Simulation summary

Task: estimate the DFT-PBE result for NaVO2S (P4/mmm, tetragonal) (on the lattice of NaTaO2S) (remark: doubtful).
Answer: density of electronic states g(E) within roughly 0.2 eV on either side of the Fermi level 0.169 states/eV per atom

Q: What does WC give for RhAl (P63/mmc)?
A: The density of electronic states g(E) within roughly 0.2 eV on either side of the Fermi level is 0.620 states/eV per atom.